Computed values

1. ScGaO₃ (R-3), ordered R-3 structure with 38% unlike-atom pairs: MACE-MPA-0 (machine-learned potential) enthalpy of formation -2.81 eV/atom
2. Zn4GeSi3N8 (P-4): DFT (r2SCAN) CBM effective mass 0.30 m0